DFT results

1. bare Cu(111), reaction [C6H13S]* + HfCl4 → Cl* + [C6H13S]HfCl3 at a full inhibitor layer of hexanethiol (bound by HexSH → C6H13S* + ½ H2; 6.1 per nm²), less one molecule per cell,, 1.48 nm² cell: rev-vdW-DF2//r2SCAN+rVV10 (remark: not checked against measurements; from a constrained structure, not a true saddle; the products lie above the transition state; the top may be a constrained point on the way into the layer) ΔETS (vs. separated reactants) 0.84 eV
2. a-Al₂O₃ with a surface OH coverage of 7.2 per nm², reaction [CH3O3S]* + MoCl5 → Cl* + [CH3O3S]MoCl4 at a full inhibitor layer of methanesulfonic acid (bound by MeSO3H + OH* → CH3SO3* + H2O; 3.6 per nm²), less one molecule per cell,, 1.11 nm² periodic slab model: rev-vdW-DF2//r2SCAN+rVV10 (remark: not checked against measurements; from a constrained structure, not a true saddle; one patch of a glass that a learned potential made; the slab has a lower form) ΔETS (vs. separated reactants) -0.02 eV, transition-state energy relative to the adsorbed state 0.89 eV
3. W(110) (clean surface), reaction Ru(tmm)(CO)3 → Ru(tmm)(CO)2* + CO* (Ru(tmm)(CO)3 = tricarbonyl(trimethylenemethane)ruthenium) at a full inhibitor layer of acetic acid (bound by AcOH → C2H3O2* + ½ H2; 7.4 per nm²), less one molecule per cell,, 1.48 nm² periodic slab model: optB88-vdW//r2SCAN+rVV10 (remark: not checked against measurements; a lower path may exist; an unconfirmed saddle; the inhibitors move aside, over an unknown barrier) ΔETS (vs. separated reactants) 1.92 eV, transition-state energy relative to the adsorbed state 2.33 eV, change in transition-state energy due to the inhibitor (inhibited − uninhibited, most favorable site on each) 6.47 eV
4. a-HfO₂ with a surface OH coverage of 6.7 per nm², reaction [C5H9O2]* + Hf(NMe2)4 → NMe2* + [C5H9O2]Hf(NMe2)3* (Hf(NMe2)4 = tetrakis(dimethylamido)hafnium) at a full inhibitor layer of pivalic acid (bound by tBuCOOH + OH* → C5H9O2* + H2O; 3.3 per nm²), 1.19 nm² periodic slab model: ωB97M-V//r2SCAN+rVV10 (remark: not checked against measurements; a higher saddle may lie on the way; an unconfirmed saddle; one patch of a glass that a learned potential made) ΔETS (vs. separated reactants) 0.95 eV, transition-state energy relative to the adsorbed state 1.67 eV
5. amorphous SiO2 with 4.1 OH per nm², reaction Ru(PhEt)(Et-chd) → Ru(PhEt)* + Et-chd (Ru(PhEt)(Et-chd) = (1-ethyl-1,4-cyclohexadiene)(ethylbenzene)ruthenium) at a full inhibitor layer of (dimethylamino)trimethylsilane (bound by SiMe3(NMe2) + H* → SiC3H9* + C2H7N; 2.8 per nm²), 1.45 nm² cell: HSE06-D3(BJ)//r2SCAN+rVV10 (remark: not checked against measurements; a higher saddle may lie on the way; from a constrained structure, not a true saddle; one patch of a glass that a learned potential made; the constraint may raise the top; the slab has a lower form; the top is only rough) ΔETS (vs. separated reactants) 3.33 eV, change in transition-state energy due to the inhibitor (inhibited − uninhibited, most favorable site on each) 2.97 eV
6. clean (100)-oriented TiN surface, reaction MoCl5 → MoCl4* + Cl* at a full inhibitor layer of benzotriazole (bound by benzotriazole → C6H4N3* + ½ H2; 5.0 per nm²), less one molecule per cell,, 1.78 nm² periodic slab model: r2SCAN+rVV10 (remark: not checked against measurements; the top may be a constrained point on the way into the layer) ΔETS (vs. separated reactants) 0.14 eV, change in transition-state energy due to the inhibitor (inhibited − uninhibited, most favorable site on each) 5.77 eV
7. a-Si₃N₄ with 4.3 NH₂/nm² and 4.3 NH/nm², reaction N-H* + SiCl4 → N-SiCl3* + HCl, 1.16 nm² periodic slab model: rev-vdW-DF2//r2SCAN+rVV10 (remark: r2SCAN+rVV10 missed its lab check on barriers; its edge-sharing tetrahedra may be unusually reactive; one patch of a glass that a learned potential made; the slab has a lower form) ΔETS (vs. separated reactants) -0.33 eV
8. Ru(0001) (clean surface), reaction [C6H5N]H* + SiH(NMe2)3 → [C6H5N]SiH(NMe2)2* + HNMe2 (SiH(NMe2)3 = tris(dimethylamino)silane) at a full inhibitor layer of aniline (bound by aniline → C6H6N* + ½ H2; 1.9 per nm²), 1.57 nm² periodic slab model: r2SCAN+rVV10 (remark: not checked against measurements) ΔETS (vs. separated reactants) 0.14 eV, transition-state energy relative to the adsorbed state 1.12 eV
9. SiOCN (amorphous, 11 at% H, model formula Si₄₀O₄₀N₁₈C₁₀H₁₄), reaction Si-C + H2O → Si-OH + H-C of one molecule with one Si-C bond, 1.98 Å bond selected for a low-energy activated complex, first shell of 3 O and 1 C for the attacked Si, 2 H and 2 Si for the leaving C, Si–C–neighbor angles 101°, 102°, 140°: rev-vdW-DF2 on r2SCAN+rVV10 geometries (remark: barely checked against measurements; the glass is a bond-switching model; probably about 0.2 eV too low, to judge by coupled cluster on molecules) TS energy (relative to the isolated molecule and bare glass) 0.91 eV, transition-state energy above the molecule's lowest state beside the bond 0.65 eV
10. hydrogenated amorphous silicon nitride (a-SiN:H, 20 at.% H, Si₄₄N₆₂H₂₆ supercell), reaction Si-N + HF → Si-F + H-N of one molecule with one Si-N bond, mean of representative bonds, n = 3: r2SCAN on r2SCAN+rVV10 geometries (remark: barely checked against measurements; the glass is a bond-switching model; probably about 0.2 eV too low, to judge by coupled cluster on molecules; many such bonds gave no path; at some sites the attacked bond doesn't fully break; at some sites a higher saddle may lie on the way) TS energy (relative to the isolated molecule and bare glass) 0.90 eV, transition-state energy above the molecule's lowest state beside the bond 1.00 eV
11. non-crystalline SiCN hydrogenated to 39 at.% H (cell formula Si₃₆N₂₂C₂₈H₅₄), reaction Si-N + HF → Si-F + H-N of one molecule with one Si-N bond, one typical 1.73 Å Si–N bond, bonded neighbours: 1 H and 3 N for the target Si, 3 Si for the outgoing N, whose back-bonds lie at 100° and 131° to the bond: r2SCAN+rVV10 (remark: barely checked against measurements; the glass is a bond-switching model; probably about 0.2 eV too low, to judge by coupled cluster on molecules; the attacked bond doesn't fully break; a higher saddle may lie on the way) TS energy (relative to the isolated molecule and bare glass) 0.83 eV, transition-state energy above the molecule's lowest state beside the bond 1.43 eV
12. hydroxylated monoclinic ZrO₂(1̄11) facet bearing 4.5 bridging OH groups per square nanometer, reaction O-H* + Hf(MeCp)2Me(OMe) → O-Hf(MeCp)2Me* + MeOH (Hf(MeCp)2Me(OMe) = methoxo(methyl)bis(methylcyclopentadienyl)hafnium), 1.33 nm² periodic slab model: ωB97M-V//r2SCAN+rVV10 (remark: r2SCAN+rVV10 missed its lab check on barriers; a lower path may exist) ΔETS (vs. separated reactants) -1.01 eV